First-principles data

## PdRh2(0001) surface (P-3m1, No. 164), 19.8-Å-thick slab
PBEsol results
work function: 5.42 eV

## Al5Co2Ta(100) surface (I4/mmm, No. 139), 7.8-Å-thick slab
HSE06 results
work function: 4.62 eV

## GaAu, (10-10) thin film, ~10 Å thick, outermost Ga replaced by Pb
r²SCAN results
work function: 3.76 eV

## NiSe, (110) thin film, ~9 Å thick, outermost Se replaced by S
PBEsol results
work function: 4.92 eV

## Ca3Ag2Zn (P4/mmm), (101) surface, 10.3 Å film
r²SCAN results
work function: 3.14 eV

## BiCoLa3(100) surface (I4/mcm, No. 140), 11.2-Å-thick slab
WC results
work function: 1.24 eV

## Ga3PtSr(100) surface (I4mm, No. 107), 13.1-Å-thick slab
PBEsol results
work function: 3.84 eV

## AlMnSi(001) surface (P4/nmm, No. 129), 5.7-Å-thick slab
r²SCAN results
remark: doubtful
work function: 4.44 eV

## Ca4Sr3Ba2(100) surface (C2/m, No. 12), 8.3-Å-thick slab
r²SCAN+SOC results
work function: 2.56 eV

## RuCoNiAl, (100) film, about 7 Å thick, with Ir for the outermost Al
HSE12s results
remark: doubtful
work function: 4.49 eV

## MoTiSi(10-10) surface (P-62m, No. 189), 11.9-Å-thick slab
PBEsol results
work function: 4.31 eV

## GaCuPdIr(110) surface (F-43m, No. 216), 10.6-Å-thick slab
PBEsol results
work function: 5.04 eV

## PdNiF2 (R-3m), (11-20) surface, 5.7 Å film
r²SCAN results
work function: 3.96 eV

## ordered Ta2W0.5Mo0.5, (110) thin film, ~9 Å thick, outermost W replaced by Ti
PBEsol results
work function: 4.72 eV

## ZrCuGe (Pnma), (001) surface, 11.0 Å film
HISS results
work function: 3.29 eV

## V2Ta2C3(001) surface (C2/m, No. 12), 14.9-Å-thick slab
PBEsol results
work function: 3.84 eV

## kotulskite (PdTe) (P63/mmc), (11-20) surface, 6.2 Å film
HSE12s results
remark: doubtful
work function: 4.87 eV

## Sn6PtSr2(10-10) surface (P-3m1, No. 164), 11.6-Å-thick slab
LDA results
work function: 3.44 eV

## MnCr2TaO8, (010) film, about 10 Å thick (on the ordered crystal's own axes), with Se for the outermost O
PBEsol results
work function: 5.48 eV

## In2Sb4Se4Te5, Ge dopant on a Sb site (Ge_{Sb}) (site 3 of 4) in a sheet, 12.5% Ge substitution
r²SCAN results
remark: doubtful
work function: 5.38 eV

## L21 AlRh2Mn(110) surface, 6.3-Å-thick slab
MVS results
work function: 4.59 eV

## Al3Au2NiZrSc2, (010) thin film, ~12 Å thick ({10-10} of the parent hexagonal lattice), outermost Au replaced by Ag
HSE12s results
work function: 3.75 eV

## Rh2Sc3(0001) surface (P-3m1, No. 164), 16.6-Å-thick slab
r²SCAN+rVV10 results
work function: 2.95 eV

## Cu4Pt5W(110) surface (P4/mmm, No. 123), 7.8-Å-thick slab
HSE06 results
work function: 5.03 eV

## Nb5Al (Cmmm), (010) surface, 20.4 Å film
HSEsol results
work function: 4.97 eV

## BaCaAu2 (P4/mmm), (110) surface, 5.3 Å film
r²SCAN results
work function: 2.37 eV

## FeB2(10-10) surface (P63/mmc, No. 194), 4.8-Å-thick slab
PBEsol+SOC results
work function: 4.63 eV

## LaScPt2Ge2 (P-3m1), (10-10) surface, 15.1 Å film
vdW-DF-C09 results
work function: 4.59 eV

## PdMnP(100) surface (P4/nmm, No. 129), 7.3-Å-thick slab
PBEsol results
work function: 4.54 eV

## AlCuIrZr(110) surface (F-43m, No. 216), 6.6-Å-thick slab
HSE06 results
work function: 3.91 eV

## SnCo2Zr2(100) surface (Cmmm, No. 65), 7.8-Å-thick slab
r²SCAN results
work function: 3.91 eV

## CoZrHfSi2(010) surface (C2/m, No. 12), 5.8-Å-thick slab
PBEsol results
work function: 4.20 eV